Computed values

At the r²SCAN level, Au5Ge in C2/m, No. 12 shows an average distance from the Au site to its 12 nearest neighbors of 2.927 Å.